Simulation summary

formula; case; functional; remark; energy cost of releasing the etch product from the surface into the gas phase [eV]
α-AlF3(11-20) surface; reaction Al(C2H5)2* + F* → Al vacancy + AlF(C2H5)2(g) at a top Al atom (originally bonded to 5 F), 1.39 nm² cell; r2SCAN+rVV10; "not checked against measurements; a state may be metastable"; 2.93